With GGA-PBEsol, we obtain for the (010) surface of beta-Ag2Te (space group P21/c) (6.6 Å film) an E_surf of 0.31 J m⁻².

Calculations on In4AlAs5 (space group Cm) with PET-OMat-S (machine-learned potential) yield a volume of 28.4 Å³ per atom.